Simulation summary

crystal  symmetry  case  method  remark  result  experimental value
Sc₅TiIn₆  Immm  (001) surface plane, 6.6 Å slab  SOGGA  -  magnetic moment per atom 0.2 Bohr magnetons per atom  -
CaCoTeO₅  C2/c  (110) surface plane, 10.1 Å slab  PET-OMat-S (machine-learned potential)  -  surface energy σ 0.7 J/m²  -
AuAg₂In  I4/mmm  neutral point defect V_Au, 36-atom host supercell  r2SCAN  -  mean radial displacement of the defect's first coordination shell (positive outward) -0.039 Å; max. displacement of host atoms 0.101 Å  -
BaCaGe  Pnma  (100) surface, 4.2 Å film  SOGGA  -  conduction band minimum below the vacuum level 2.1 eV  -
K₂RbTlCd₂Si₂S₈  P222  -  HSE06  doubtful: the cell and its end members may not have kept one structure  alloy formation enthalpy from the I222 parent compounds KTlCdSiS₄ and KRbCdSiS₄ 1.433 meV/atom  -
Ni₅Sn  R32  -  PBEsol  doubtful: the average over energy may be far from the value at the Fermi level itself, and can even change the other way  average DOS within approximately ±0.4 eV of the Fermi level 1.514 states/eV per atom  -
ordered GeS₀.₄Se₀.₄Te₀.₂  Cm  (010) surface plane, 7.8 Å slab  LDA  -  IP 5.1 eV  -
ordered MoS₁.₇₅Te₀.₂₅  P3m1  point defect Re_Mo (site 4 of 4), 1 out of 12  rVV10  -  calculated largest E_g near the Fermi energy 0.320 eV; calculated electronic gap between occupied and empty levels 0.000 eV  -
monoclinic tungsten(VI) oxide  P2₁/c  point defect Lu_W (site 2 of 2), 1 out of 8  r2SCAN  -  calculated largest E_g near the Fermi energy 1.395 eV; calculated electronic gap between occupied and empty levels 0.624 eV  undoped WO3 (P21/c): band gap 2.75 eV (crystalline)
Al8C3N4  R-3m  O substituting for N (site 2 of 2), 1 in 12  HSE06  -  average DOS within approximately ±0.4 eV of the Fermi level 0.080 states/eV per atom  -
Ga₃B₂As₅  Imm2  neutral point defect V_Ga (site 1 of 2), 70-atom host supercell  PBEsol  doubtful: it relaxed to a cell whose proportions differ from the given one's by over 8%  calculated largest E_g near the Fermi energy 0.263 eV; calculated electronic gap between occupied and empty levels 0.000 eV  -
K₂Ag₂GeSe₄  Fddd  (010) surface plane, 10.2 Å slab  LDA  -  IP 5.4 eV  -